DFT results

compound & space group & theory & remark & highest zone-center phonon [cm⁻¹] \\
\hline
SnCd₄Te₅ & I4/mmm & MACE-MPA-0 (machine-learned potential) & without LO-TO splitting & 99 \\